First-principles data

Within PBE+D3, a V_N^× center (site 2 of 2) in phenacite-type Ge3N4 (periodic cell with 28 atoms) (remark: doubtful: the moment doesn't fit the electron count, so bands are partly filled on this k-mesh) is found to have a net spin moment of the cell of 0.554 μB and a largest spin moment on one atom of 0.121 μB.
The (100) facet of ordered In0.5Al0.5P (space group Pmn2_1, no. 31) (8.0 Å slab) was studied in PET-OMAD-S+D3(BJ) (machine-learned potential), where its surface energy equals 1.0 J/m².
Within SevenNet-l3i5+D3(BJ) (machine-learned potential), a free-standing 2D crystal of ordered SnS1.75Se0.25 (space group Cm, no. 8) (1L) is found to have a cleavage energy of 0.3 J/m².
Experimentally, GeTe (amorphous) has an optical gap of 0.7 eV (298 K, Tauc extrapolation, optical absorption). Within PBEsol, β-GeTe is found to have a calculated band gap of 0.2 eV.
Ru5Rh2 (space group C2/m, no. 12) was studied in PBEsol, where its volume equals 13 Å³ per atom.
A F_O center in hexagonal LiO (space group P6_3/mmc, no. 194) (1 out of 16) was studied in SevenNet-l3i5 (machine-learned potential), where its substitution energy equals -2.1 eV.
Measurements on bulk CoSb2 (P21/c) find a band gap of 0.17 eV (thermal gap). The (001) surface of monoclinic CoSb2 (space group P21/c) (8.6 Å film) was studied in r2SCAN, where its calculated band gap equals 0.0 eV.
Within PBEsol, the (10-10) surface of W2Mo (space group P-3m1) (3.9 Å film) is found to have a work function of 4.3 eV.